β-Si3N4(10-10) with surface densities of 4.5 nm⁻² for NH2 and 4.5 nm⁻² for NH, recoil ejection of Si(NH2) from the surface, center-of-mass impulse on Si(NH2) along the outward normal, with its Si atom 2.23 Å below the highest atom and 3 Si-N bonds to the substrate, cell area 1.32 nm², T = 0 K
functional: r2SCAN
mean length of its Si-N bonds to the surface (before the kick): 1.73 Å
Si-N bond length within the group (before the kick): 1.73 Å
mean N-H bond length within the group (before the kick): 1.02 Å
pre-recoil total Bader charge of the fragment: 2.32 e
pre-recoil Bader charge QB of the Si that receives the kick: 3.08 e
average Bader charge on the bonded N neighbours prior to recoil: -2.31 e